Simulation summary

crystal, case, functional, remark, Ti 2p3/2 relative binding energy (substrate line set to zero) [eV]
hydroxylated anatase TiO₂(001) at a terminal OH coverage of 4.7 nm⁻², "surface Ti atom (bonded to 5 O, and to F of the adsorbate; 1.7 Å below the adsorbate-free surface's top heavy atom; Ti-O 1.89 to 2.03 Å, Ti-adsorbate F 2.07 Å) beside intact adsorbed MoF6, adsorption density 0.78 nm⁻²", PBEsol ΔSCF on r2SCAN+rVV10 geometries, "its lab check passed, but had no case like this; the real surface's full reconstruction is left out; at best metastable, as a reacted form is lower; less sure for a transition metal in a compound", 0.28
clean C54 TiSi₂(001) surface, "surface Ti atom (bonded to H and 8 Si, and to Si of the adsorbate; 0.1 Å below the adsorbate-free surface's top heavy atom) beside intact adsorbed SiH2(NHtBu)2, adsorption density 0.64 nm⁻²", RPBE ΔSCF on r2SCAN+rVV10 geometries, "its lab check passed, but had no case like this; the thin slab distorts; the surface is metastable, as it has a lower form; at best metastable, as a reacted form is lower", 0.38